Relaxed structures from a DFT study of the aqueous oxidation of the Ge-Si bond of GeH2(OH)-SiH3 (a cluster model of SiGe) by H2O2 with HCl; 3 further explicit waters, its parts already together, multistep oxidation

They can include metastable forms and fragments. Learned potentials proposed many of the starting structures.

The reactants' complex (1 Cl, 1 Ge, 15 H, 6 O and 1 Si atoms, singlet), relaxed in B3LYP-D4 in a continuum of water:
24
pbc="F F F"
O -0.939 0.618 1.119
Ge -2.16 1.176 -0.239
Si -2.51 -0.646 -1.756
O 0.512 0.172 -1.856
O 1.481 1.238 -1.819
Cl 1.952 -2.237 -0.559
O 1.381 1.683 0.874
O 3.12 -0.224 1.536
O -0.436 -1.867 1.392
H -0.023 1.071 1.057
H -1.428 2.406 -0.786
H -3.367 1.579 0.624
H -2.331 -0.148 -3.14
H -3.902 -1.134 -1.586
H -1.562 -1.743 -1.461
H 1.009 -0.606 -1.483
H 1.452 1.525 -0.87
H -0.771 -0.396 1.219
H 2.988 -0.6 2.42
H 1.548 2.526 1.323
H 2.812 -0.924 0.912
H 2.062 1.03 1.208
H -1.179 -2.429 1.12
H 0.293 -2.07 0.752

The products' complex (1 Cl, 1 Ge, 15 H, 6 O and 1 Si atoms, singlet), relaxed in B3LYP-D4 in a continuum of water:
24
pbc="F F F"
O 0.878 -0.501 1.505
Ge 1.966 0.907 1.181
Si 1.859 1.73 -1.899
O 1.313 1.645 -0.341
O -2.122 -2.683 1.28
Cl -1.951 0.132 2.624
O -1.522 1.58 -0.187
O -1.428 -0.528 -1.872
O -0.17 -2.045 -0.267
H 0.029 -0.244 1.951
H 3.344 0.324 0.881
H 1.787 1.948 2.282
H 0.69 1.617 -2.803
H 2.534 3.03 -2.134
H 2.816 0.628 -2.171
H -2.153 -1.836 1.794
H -0.933 -2.406 0.318
H -1.927 -3.373 1.934
H -0.552 1.728 -0.182
H -1.709 1.17 0.688
H -0.932 -0.249 -2.658
H -1.526 0.291 -1.312
H -0.631 -1.442 -0.974
H 0.341 -1.422 0.364

An intermediate (1 Cl, 1 Ge, 15 H, 6 O and 1 Si atoms, singlet), relaxed in B3LYP-D4 in a continuum of water:
24
pbc="F F F"
O -1.223 1.356 -2.333
Ge -1.487 2.625 -0.744
Si -0.449 1.195 1.274
O -0.432 -0.411 3.459
O 0.469 0.177 2.485
Cl 3.191 -0.624 -0.895
O -0.33 -2.651 -0.064
O 1.612 -1.79 1.345
O 0.286 -0.762 -2.002
H -0.595 0.574 -2.195
H -0.798 3.847 -1.458
H -2.991 2.908 -1.112
H -0.94 2.216 2.226
H 0.836 1.385 0.562
H -1.401 0.138 0.87
H 0.833 -2.225 0.819
H 2.217 -1.392 0.63
H 0.358 -1.189 -2.872
H -0.222 -2.037 -0.831
H -0.213 -3.544 -0.425
H -0.969 1.784 -3.168
H 1.191 -0.992 1.856
H -0.168 0.046 4.277
H 1.225 -0.633 -1.702

An intermediate (1 Cl, 1 Ge, 15 H, 6 O and 1 Si atoms, singlet), relaxed in B3LYP-D4 in a continuum of water:
24
pbc="F F F"
O -0.155 -1.658 1.048
Ge -2.028 -2.073 0.197
Si 2.055 -1.137 -2.396
O 0.952 0.812 -1.158
O 1.299 -0.583 -0.977
Cl -0.261 0.604 3.109
O -1.66 0.914 -1.002
O 1.761 1.832 1.062
O -2.117 2.14 1.146
H -0.212 -0.94 1.739
H -2.591 -2.501 1.621
H -1.54 -3.531 -0.211
H 2.287 -2.56 -2.074
H 3.312 -0.388 -2.605
H 1.137 -0.959 -3.54
H -1.853 1.461 -0.124
H 2.665 1.569 1.298
H -1.83 3.067 1.123
H -1.951 -0.036 -0.795
H -0.651 0.877 -1.101
H 0.425 -1.285 0.336
H 1.185 1.448 1.769
H -1.543 1.701 1.827
H 1.314 1.226 -0.293

The products' complex (1 Cl, 1 Ge, 15 H, 6 O and 1 Si atoms, singlet), relaxed in B3LYP-D4 in a continuum of water:
24
pbc="F F F"
O 1.09 -0.701 1.886
Ge 1.819 0.925 1.6
Si 1.709 1.314 -1.575
O 1.186 1.465 -0.014
O -1.687 -1.892 -0.31
Cl -2.008 -0.574 2.387
O -1.597 1.783 0.241
O -2.023 0.109 -1.827
O 0.805 -2.366 -0.219
H 0.134 -0.645 2.133
H 3.324 0.699 1.477
H 1.27 1.932 2.606
H 1.121 2.428 -2.355
H 3.191 1.388 -1.625
H 1.27 0.022 -2.154
H -1.862 -1.504 0.605
H -1.843 -1.112 -0.983
H -0.676 -2.135 -0.321
H -0.616 1.784 0.182
H -1.784 1.147 0.967
H -2.924 0.181 -2.18
H -1.94 0.822 -1.134
H 1.01 -3.275 0.05
H 1.031 -1.794 0.563
